(benzene)(1,3-cyclohexadiene)ruthenium adsorbed on amorphous SiO2 with 4.1 Si-CH3 per nm², non-dissociative adsorption, θ = 0.69 nm⁻²; HSE06-D3//r2SCAN+rVV10 (remark: not checked against measurements; one small patch, and a learned potential made the glass); adsorption energy (negative if bound) -0.68 eV
LuCd<sub>2</sub> in #191; RPBE + Boltzmann transport (remark: the same calculation in r2SCAN missed its lab check; the phonons aren't converged; the lattice has imaginary phonons at 295 K in one or more functionals); electron mean free path in the a direction at 295 K, as the ρλ product over the electron-phonon resistivity 7.25 nm; c-axis electron mean free path at 295 K, ρλ/ρ<sub>ph</sub> 5.66 nm; current-weighted average electronic mean free path in the a direction at 295 K 7.73 nm; current-weighted electron MFP along c at 295 K 6.16 nm
Zn/Ti co-doped rocksalt AlN with 8.33% Zn and 8.33% Ti on the cation sites, zero stress, one Al<sub>40</sub>Zn<sub>4</sub>Ti<sub>4</sub>N<sub>48</sub> special quasirandom structure (SQS); r2SCAN+rVV10; cell volume normalized per cation site 16.98 Å^3
CH3COOH/GaN(10-10) (clean surface), coverage 1.01 per nm², reacted: split into C2H3O2 (on Ga) and H (on N), 1 O-H bond opened; rev-vdW-DF2//r2SCAN+rVV10 (remark: not checked against measurements; other products may be lower); energy change on reactive adsorption of the gas-phase molecule (negative if exothermic) -3.30 eV